{"formula": "zinc nickel selenide ZnNi2Se4", "sg": "I41/amd", "case": "substitutional In on the Zn site (In(Zn)), on 1 of 4 sublattice sites", "xc": "rev-vdW-DF2", "remark": "doubtful: it includes the strain energy of another functional's geometry", "energy of substitution [eV]": 0.34}